Calculated properties

When the gas-phase reaction InH2(vinyl) → InH + C2H4 is calculated with transition-state theory on ωB97M(2)//PBE0-D3(BJ) (remark: not checked against measurements), the log10 of the high-pressure-limit unimolecular rate constant k∞ in s⁻¹ at 200 °C is -12.3, the log10 of the high-pressure-limit unimolecular rate constant k∞ in s⁻¹ at 300 °C is -7.8 and the log10 of the high-pressure-limit unimolecular rate constant k∞ in s⁻¹ at 400 °C is -4.7.

When the gas-phase reaction TiH(OiPr)3 → Ti(OiPr)2 + iPrOH is calculated with transition-state theory on ωB97M(2)//PBE0-D3(BJ) (remark: not checked against measurements; the saddle lies below the separated products; the program warned about an electronic state; the products need a change of spin), the log10 of the high-pressure-limit unimolecular rate constant k∞ in s⁻¹ at 200 °C is -13.5, the log10 of the high-pressure-limit unimolecular rate constant k∞ in s⁻¹ at 300 °C is -8.8 and the log10 of the high-pressure-limit unimolecular rate constant k∞ in s⁻¹ at 400 °C is -5.5.

When the gas-phase reaction SiH2I2 → SiHI + HI is calculated with transition-state theory on r2SCAN-D4//ωB97M-V (remark: not checked against measurements; the saddle lies below the separated products), the log10 of the high-pressure-limit unimolecular rate constant k∞ in s⁻¹ at 200 °C is -11.7, the log10 of the high-pressure-limit unimolecular rate constant k∞ in s⁻¹ at 300 °C is -6.6 and the log10 of the high-pressure-limit unimolecular rate constant k∞ in s⁻¹ at 400 °C is -3.2.

When the gas-phase reaction V(OMe)4 → VH(OMe)3 + HCHO is calculated with transition-state theory on CCSD(T)//PBE0-D3(BJ) (remark: not checked against measurements; the saddle lies below the separated products), the log10 of the high-pressure-limit unimolecular rate constant k∞ in s⁻¹ at 200 °C is -11.0, the log10 of the high-pressure-limit unimolecular rate constant k∞ in s⁻¹ at 300 °C is -6.6 and the log10 of the high-pressure-limit unimolecular rate constant k∞ in s⁻¹ at 400 °C is -3.5.

We ran transition-state theory on ωB97M-V//PBE0-D3(BJ) on the gas-phase reaction Ge(vinyl)Cl3 → GeHCl3 + C2H2 (remark: not checked against measurements) and found that its log10 of the high-pressure-limit unimolecular rate constant k∞ in s⁻¹ at 200 °C is -31.5, its log10 of the high-pressure-limit unimolecular rate constant k∞ in s⁻¹ at 300 °C is -23.6 and its log10 of the high-pressure-limit unimolecular rate constant k∞ in s⁻¹ at 400 °C is -18.1.

We ran transition-state theory on ωB97M(2)//PBE0-D3(BJ) on the gas-phase reaction Ge(nPr)Cl3 → GeHCl3 + propene (remark: not checked against measurements) and found that its log10 of the high-pressure-limit unimolecular rate constant k∞ in s⁻¹ at 200 °C is -24.4, its log10 of the high-pressure-limit unimolecular rate constant k∞ in s⁻¹ at 300 °C is -17.7 and its log10 of the high-pressure-limit unimolecular rate constant k∞ in s⁻¹ at 400 °C is -13.1.

When the gas-phase reaction ZnMe(NHtBu) → ZnMe(NH2) + Me2C=CH2 is calculated with transition-state theory on ωB97M-V//PBE0-D3(BJ) (remark: not checked against measurements), the log10 of the high-pressure-limit unimolecular rate constant k∞ in s⁻¹ at 200 °C is -16.8, the log10 of the high-pressure-limit unimolecular rate constant k∞ in s⁻¹ at 300 °C is -11.6 and the log10 of the high-pressure-limit unimolecular rate constant k∞ in s⁻¹ at 400 °C is -7.9.

We ran transition-state theory on CCSD(T)//PBE0-D3(BJ) on the gas-phase reaction TiH(NEt2)3 → Ti(NEt2)2 + HNEt2 (remark: not checked against measurements; the saddle lies below the separated products; the products need a change of spin) and found that its log10 of the high-pressure-limit unimolecular rate constant k∞ in s⁻¹ at 200 °C is -9.6, its log10 of the high-pressure-limit unimolecular rate constant k∞ in s⁻¹ at 300 °C is -5.2 and its log10 of the high-pressure-limit unimolecular rate constant k∞ in s⁻¹ at 400 °C is -2.4.